Simulation summary

bare Ru(0001) surface, Cl atom (bonded to Al, and to Ru of the surface; one of 2 alike) of intact adsorbed AlMeCl2, 0.99 nm⁻² coverage / r²SCAN+rVV10 (remark: at best metastable, as a reacted form is lower) / Cl–Al bond length 2.30 Å / bond length between adsorbate Cl and surface Ru 2.46 Å / height above the topmost non-hydrogen atom of the adsorbate-free surface 2.5 Å